Computed values

K3Nb3O6(BO3)2 (P31m)
functional: r2SCAN
net spin moment: 0.00 μB/atom

NbC/AlN (11 ML)/GaN at −2.2% strain with In in plane 3 of the channel
functional: LDA
remark: planes in order from the GaN
ns: 17.7 10¹²/cm²
min. buckling of a nitride atomic layer: 0.58 Å
depth of the channel electron gas: 5.62 Å
subband spacing: 1.19 eV